Simulation summary

Formula; System; Theory; Remark; r(Cl-Mo) [Å]; Vertical position with respect to the top non-H surface atom prior to adsorption [Å]
hydroxylated (1̄11) surface of monoclinic ZrO₂ with 4.5 bridging OH groups per nm²; "Cl atom (bonded to Mo; one of 2 alike) of intact adsorbed MoOCl4, surface coverage 0.75 nm⁻²"; r2SCAN+rVV10; a bond of the surface opens; 2.44; 2.8